First-principles data

Formula & Space group & System & Theory & Result \\
\hline
phosphorus(V) nitride (P₃N₅) & Pnnm & (110) facet & DFT-r2SCAN & surface energy σ 0.95 J m-2 \\
Fe5Al6Si2 & I-43m & - & DFT-r2SCAN & volume 12.7 Å³ per atom \\